Simulation summary

At the HSE06 on r2SCAN geometries level, an In atom (bonded to 5 O; 3.73 Å from the defect) at an O vacancy holding one H (charge -1; as H on metal; the missing O was bonded to 2 In, 1 Ga and 1 Zn; nearest metals Zn at 1.8 Å, Ga at 2.0 Å, In at 2.2 Å, In at 2.6 Å and In at 3.3 Å) in amorphous In-Ga-Zn oxide (In:Ga:Zn = 3:2:1) (remark: such values missed their lab check, which had only other elements; a learned potential made the glass; it may ionize in a larger cell; metals trap two of the electrons, and in HSE06 such forms are almost never as stable as charge +1; includes a lasting rearrangement of the glass; the sign means little, as η is near 1) shows a ¹¹⁵In quadrupolar coupling constant C_Q of 254 MHz.
At the LAK on r2SCAN geometries level, an In atom (bonded to 5 O at 2.05 to 2.28 Å) in non-crystalline In-Zn oxide of metal composition In:Zn = 2:1 (melt-quench model no. 4, without defects) (remark: such values missed their lab check, which had only other elements; a learned potential made the glass) shows a ¹¹⁵In quadrupolar coupling constant C_Q of 265 MHz.
According to r2SCAN meta-GGA, an In atom (bonded to 5 O; 3.29 Å from the defect) at an O vacancy holding two H (charge +2; as one H on metal and a hydroxyl; the missing O was bonded to 1 In and 3 Zn; nearest metals In at 1.9 Å, Zn at 2.2 Å, Zn at 2.2 Å, Zn at 2.3 Å and In at 3.3 Å) in non-crystalline In-Zn oxide of metal composition In:Zn = 1:3 (remark: such values missed their lab check, which had only other elements; a learned potential made the glass) has a ¹¹⁵In quadrupolar coupling constant C_Q of 290 MHz and a quadrupole asymmetry parameter η of 0.70.
According to r2SCAN with semicore states, an In atom (bonded to 6 O at 2.09 to 2.28 Å) in non-crystalline In-Ga oxide of metal composition In:Ga = 2:1 (melt-quench model no. 3, without defects) (remark: such values missed their lab check, which had only other elements; a learned potential made the glass) has a ¹¹⁵In quadrupolar coupling constant C_Q of 144 MHz.